Calculated properties

RPBE//rev-vdW-DF2 predicts that dissociation of adsorbed Ir(C2H4) into Ir* and C2H4* on Ir(111) has an activation barrier relative to the adsorbed reactant of 1.48 eV.

r²SCAN-D4//ωB97X-D3(BJ) gives gaseous IrBr2⁺ (quintet, cation of: iridium dibromide) (remark: a ground state's spin is unsure) an electronic energy difference (triplet minus quintet) of 0.21 eV.

r²SCAN+rVV10 predicts that a free-standing (011) film of 5 cation layers cut from antipolar orthorhombic (Pbca) Hf0.5Zr0.5O2 (indexed on a 10.0 × 5.2 × 5.1 Å cell, Hf and Zr in alternate planes, bare) (remark: not checked against measurements; it may have no barrier to the lower form; only metastable; the k-mesh can miss a band edge) has a higher of the two faces' vacuum levels minus the valence band edge energy of 6.67 eV, an IP (surface with the lower vacuum level) of 6.10 eV, an electron affinity (E_vac − E_C), higher-E_vac face of 2.51 eV, an electron affinity (E_vac − E_C), lower-E_vac surface of 1.94 eV and a calculated bandgap (counting any surface states) of 4.16 eV.

r²SCAN+rVV10 gives the band of the scissor of OH2 bonded to Zn (4 modes per cell) on hydroxylated (10-10) surface of wurtzite ZnO (3.0 terminal OH/nm², 3.0 bridging OH/nm², 3.0 H2O/nm²) (1.3 nm² cell) (remark: such values missed their lab check in r2SCAN+rVV10) a position of the band's lowest-lying mode in the harmonic approximation of 1689 1/cm and an upper end of the band's harmonic frequency range of 1693 1/cm.

DFT (r2SCAN) gives an O atom (bonded to 1 Ga and 3 Zn; 2.76 Å from the defect) at interstitial H (charge -1; as a hydroxyl; nearest metals Ga at 2.3 Å, Zn at 2.4 Å, Ga at 2.7 Å, Ga at 2.8 Å and Zn at 2.9 Å) in amorphous Ga-Zn mixed oxide with a molar Ga-to-Zn ratio of 1:2 (remark: not checked against measurements; a learned potential made the glass; metals trap two of the electrons, and in HSE06 such forms are almost never as stable as charge +1; without the cell's charged background, about 0.2 eV higher per unit of positive charge; with the core hole its sign may differ) an initial-state contribution to the O 1s binding energy shift from the average over O atoms in the defect-free film of 0.30 eV and an initial-state O 1s core-level binding energy shift relative to the same atom in the defect-free structure of 0.13 eV.

r²SCAN on r²SCAN+rVV10 geometries predicts that one Cl2 molecule in non-crystalline SiO2 (at one cell's lowest site, centred 3.09 Å from the nearest atom of the undisturbed glass, closest contact Cl to O 3.11 Å) (remark: not checked against measurements; a learned potential made the glass) has an energy of solution from the gas phase (negative if energetically favourable) of -0.20 eV.

DFT (LDA) predicts that monoclinic P21/c ZrO2 doped with 6.25% Ti on the cation sites (clamped to the polar phase's (001) plane at +3% biaxial strain, in its own lowest orientation, one quasi-random Zr30Ti2O64 cell) (remark: not checked against measurements) has an energy difference from the polar Pca2_1 film, E − E_film(Pca2_1) of -102.4 meV per formula unit.

r²SCAN+rVV10 predicts that the reaction [C7H5O]* + Mo(CO)6 → [C7H5O]Mo(CO)5* + CO at a full inhibitor layer of benzaldehyde (bound by benzaldehyde → C7H5O* + ½ H2; 2.0 per nm²) on bare W(110) (1.48 nm² cell) has a Bader charge on the reacting O atom in the transition state of -1.16 e, a Bader charge on the reacting Mo atom in the transition state of 1.43 e and a Bader charge on the reacting C atom in the transition state of 1.16 e.